First-principles data

CuBiO₂ (No. 11) | r2SCAN+rVV10 | lattice contribution to the thermal conductivity along a at room temperature (Boltzmann transport, r2SCAN functional) 5.83 W m-1 K-1 | lattice thermal conductivity along the b axis at room temperature (BTE, r2SCAN) 6.77 W m-1 K-1 | lattice thermal conductivity along [001] at room temperature obtained by solving the BTE with r2SCAN force constants 4.06 W m-1 K-1 | r2SCAN BTE mean free path Λ50 at 50% thermal conductivity accumulation at room temperature 49.5 nm | average LTC at room temperature excluding isotope scattering, from r2SCAN Boltzmann transport calculations 5.32 W m-1 K-1 | fractional four-phonon contribution to the inverse lifetime of heat-carrying phonons at room temperature from Boltzmann transport theory at the r2SCAN level 9.3 %
In5Bi2Te (I4/mcm), (001) surface | r2SCAN+rVV10 | work function 4.4 eV
L12 Al₃Zr, (221) facet | DFT-r2SCAN | work function 4.1 eV [experiment: Al3Zr (phase not stated): work function 3.31 eV (1400 K, approximate)]
YGaTeO6 (P-31c), (10-12) surface | DFT-r2SCAN | specific surface energy 1.2 J m-2